When a neutral Si-on-Te antisite (Si_Te) in orthorhombic La₅Si₂Te (Fmmm) (32-atom supercell) is calculated with PBEsol+D3(BJ), the density of states within about 0.4 eV of the Fermi level is 1.118 states/eV per atom.

We ran LDA on tetragonal Sn₂Ni₄Ca (I4/mcm) and found that its density of states within about 0.4 eV of the Fermi level is 0.722 states/eV per atom.

We ran r2SCAN+D3(BJ) on Ta5GaB2 (Fmmm) and found that its density of states within about 0.4 eV of the Fermi level is 0.425 states/eV per atom.

We ran optB86b-vdW on a Zr atom occupying a Ti lattice site (Zr_Ti) (15-fold site) in tetragonal PtTi₃O (I4/mcm) (x_Zr = 16.7%) and found that its density of states within about 0.4 eV of the Fermi level is 0.986 states/eV per atom.

We ran HISS on tetragonal GaInSc₆ (P4/mmm) and found that its density of states within about 0.4 eV of the Fermi level is 1.120 states/eV per atom.

We ran PBEsol on Zn substituting for In in Mg2Ag2In (P4/mbm) (1 in 6) (remark: doubtful) and found that its density of states within about 0.4 eV of the Fermi level is 0.265 states/eV per atom.

When a neutral vacant Cu site (Va_Cu) in tetragonal Ga₃CuBa (I4mm) (25-atom supercell) is calculated with HSE06, the density of states within about 0.4 eV of the Fermi level is 0.365 states/eV per atom.

We ran rev-vdW-DF2 on a sheet of CuCN2 (Cmcm) (2 layers) (remark: doubtful) and found that its density of states within about 0.4 eV of the Fermi level is 0.238 states/eV per atom.